{"compound": "NpBa2K3S6", "space_group": "C2/m", "method": "r2SCAN+rVV10", "closest Np–S contact distance [Å]": 2.63, "closest Ba–S contact distance [Å]": 3.12, "closest K–S contact distance [Å]": 3.13}
{"compound": "Zn2NaKP2", "space_group": "P-3m1", "method": "r2SCAN + SOC", "spin splitting of the valence band [meV]": 0.00, "linear-in-k valence-band spin-splitting parameter [eV Å]": 0.00, "spin splitting ΔCB [meV]": 0.00, "conduction-band spin-splitting coefficient α [eV Å]": 0.00}
{"compound": "GdHSe", "space_group": "P-6m2", "method": "r2SCAN meta-GGA", "cell volume per atom [Å3/atom]": 17.2}
{"compound": "KCsPoO3", "space_group": "P-3m1", "method": "r2SCAN meta-GGA", "calculated bandgap [eV]": 3.59}
{"compound": "Sn3Pt12Fe", "space_group": "P4/mmm", "method": "r2SCAN meta-GGA", "magnetic moment per atom [Bohr magnetons per atom]": 0.00}
{"compound": "HgCsAsO4", "space_group": "P-1", "method": "r2SCAN shifted to the HSE06 gap", "direct optical absorption onset E_onset at 1 μm⁻¹ [eV]": 4.07, "calculated E_onset − Eg [eV]": 0.57, "direct optical absorption onset E_onset at 10 μm⁻¹ [eV]": 4.99, "absorption coefficient at 589 nm from direct transitions [per μm]": 0.00, "ideal PCE at 0.5 μm absorber thickness (direct transitions only) [%]": 0.2}
{"compound": "Co3Zr7", "space_group": "P63mc", "method": "r2SCAN meta-GGA", "density of electronic states at εF [per eV per atom]": 0.87}
{"compound": "HfIn2MgO6", "space_group": "R3", "method": "r2SCAN meta-GGA", "electron occupation of the 2p subshell per oxygen atom": 5.0, "mean energy of the filled oxygen 2p states measured from the valence band edge [eV]": -1.74}
{"compound": "Cu6La2P3", "space_group": "P-62m", "method": "r2SCAN meta-GGA", "lightness (L*)": 72, "a* coordinate in CIELAB color space": 1, "CIELAB b*": -1, "chroma in the CIE L*a*b* colour space": 1}
{"compound": "RhIrP", "space_group": "F-43m", "method": "r2SCAN meta-GGA", "density of electronic states at εF [per eV per atom]": 0.27}
{"compound": "PaLa2NaS6", "space_group": "R3", "method": "HSE06 hybrid DFT", "calculated Eg^dir [eV]": 3.35, "bandgap calculated with spin–orbit coupling (SOC) [eV]": 3.22, "calculated minimum direct band gap with spin-orbit coupling [eV]": 3.24}
{"compound": "Pd4In3Al", "space_group": "P4/mmm", "method": "r2SCAN meta-GGA", "shear modulus of elasticity [GPa]": 41.8, "Young modulus [GPa]": 114, "Poisson's ratio σ": 0.36, "mass density [g/cm3]": 9.94, "bulk modulus −V(∂P/∂V) [GPa]": 140, "A^U": 1.1}